First-principles data

crystal, case, method, remark, reaction energy from the separated reactants to the adsorbed products [eV]
amorphous TiO2 with 4.1 OH per nm², "reaction [C4H9S]* + HfCl4 → Cl* + [C4H9S]HfCl3 at a full inhibitor layer of butanethiol (bound by BuSH + OH* → C4H9S* + H2O; 2.7 per nm²), 1.46 nm² cell", ωB97M-V//r2SCAN+rVV10, not checked against measurements; in the adsorbed product the ligand only bridges to the surface; one patch of a glass that a learned potential made, -1.45